Calculated properties

At the DD-PBE0 on HSE06 geometries level, antisite Ga on the As sublattice adjacent to O replacing As (Ga(As)–O(As)) in zinc blende gallium monoarsenide (q = 0, S = 1/2, approximately C1 symmetry) shows a total arsenic spin population of 0.40 electrons, a total gallium spin population of 0.60 electrons and a total oxygen spin population of 0.00 electrons.